Simulation summary

According to HISS, a Si vacancy with added 2 H near the interface of Si3N4 on Si(001) (3.8 Å into the Si from interface 1) (remark: one site in one model; includes a wider rearrangement of the stack; not checked against measurements) has a binding energy (positive if bound) relative to 2 free H atoms (charge +2 before and after) of 6.11 eV and a binding energy (positive if bound) relative to 2 free H atoms (Fermi level at the VBM of Si) of 6.11 eV.
At the DD-PBE0 level, N on O's site in amorphous In-Ga oxide (In:Ga = 1:5) (at an O site originally bonded to Ga at 1.82 Å, Ga at 1.85 Å, In at 2.13 Å) (remark: a learned potential made the glass; not checked against measurements, and a related check on crystals missed; one site in one model) shows a reaction energy of filling the O vacancy (negative if favourable) (from ½N2, charge 0 when empty and -1 when filled, Fermi level at the conduction band minimum) of -1.08 eV and a reaction energy of filling the O vacancy (negative if favourable) (from ½N2, charge +2 when empty and -1 when filled, Fermi level at the conduction band minimum) of -3.92 eV.
According to HSE06, Zr incorporated on the Al sublattice next to a N vacancy defect in AlN (in its lowest form at each charge) (remark: not checked against measurements) has a lowest principal value of the elastic dipole (positive if it expands the crystal) (charge -1, Fermi level at the valence band top) of 2.3 eV, a middle principal value of the elastic dipole (positive if it expands the crystal) (charge -1, Fermi level at the valence band top) of 12.0 eV and a highest principal value of the elastic dipole (positive if it expands the crystal) (charge -1, Fermi level at the valence band top) of 16.3 eV.
At the r2SCAN ΔSCF on r2SCAN+rVV10 geometries level, an O atom (bonded to C, and to Al of the surface) of intact adsorbed CF3COOH on bare alpha-Al2O3 (0001) (coverage 0.73 per nm²) (remark: its lab check passed, but had no case like this; at best metastable, as a reacted form is lower; a bond of the surface opens) shows a core-level O 1s binding energy (from the vacuum level of the adsorbate-free surface, calibrated to one measured line) of 536.56 eV, a core-level O 1s binding-energy shift (relative to the substrate's own line) of 1.22 eV, an initial-state part of the O 1s shift (relative to the substrate's own line) of 0.50 eV and a final-state (screening) part of the O 1s shift (relative to the substrate's own line) of 0.72 eV.
According to r²SCAN, O incorporated on the F sublattice next to interstitial H in cubic CaF2 [Fm-3m] (charge 0, atom: Ca with 7 F at 2.32 to 2.43 Å, 1 H at 2.33 Å and 1 O at 2.40 Å, 2.3 Å from the defect) has a Bader charge of Ca (ground state) of 1.67 e and a change in the Bader charge of Ca (from the perfect crystal) of -0.02 e.
At the r2SCAN ΔSCF level, an In atom (with a share of the trapped electrons; neighbours O at 2.21, 2.25, 2.30, 2.39 and 2.42 Å; nearest metal In at 2.87 Å; 2.76 Å from the defect) at interstitial H (charge -1; as a hydroxyl; nearest metals Ga at 2.3 Å, Zn at 2.6 Å, In at 2.8 Å, In at 2.8 Å and Zn at 2.9 Å) in low-density amorphous InGaZnO4 (5.53 g/cm³) (remark: not checked against measurements; a learned potential made the glass; it may ionize in a larger cell; metals trap two of the electrons, and in HSE06 such forms are almost never as stable as charge +1; includes a lasting rearrangement of the glass; without the cell's charged background, about 0.2 eV higher per unit of positive charge) shows a core-level In 3d binding-energy shift (relative to its element's mean in the defect-free film) of -0.66 eV.
According to r2SCAN+rVV10, the reaction C (second layer) + Si (top layer) → C (top layer) + Si (second layer) (direct exchange between the top two layers; the two bonded atoms swap places directly, with no adatom or vacancy to help) on Cl/Si(001)-(2×1) with ε∥ = +1.5% (2.44 nm² cell) has a zero-point correction to the activation barrier of -0.02 eV and a zero-point correction to the reaction energy of 0.00 eV.
At the PBEsol ΔSCF on HSE06 geometries level, an In atom (bonded to 5 O at 2.06 to 2.27 Å; 3.3 Å from the defect's centre; 6.6 Å into the amorphous In3GaZn2O8 from the interface) at an O vacancy with added 2 H (charge +2; 6.0 Å into the amorphous In3GaZn2O8 from the interface) in a stack of Al2O3 on In3GaZn2O8 (both amorphous) (remark: atoms' shifts narrowly missed their lab check; one small model of the interface; includes a wider rearrangement of the stack; the passivant doesn't stay bonded at the defect) shows a core-level In 3d binding-energy shift (relative to the same atom without the defect) of 1.10 eV, an initial-state part of the In 3d shift (relative to the same atom without the defect) of 1.20 eV and a final-state (screening) part of the In 3d shift (relative to the same atom without the defect) of -0.10 eV.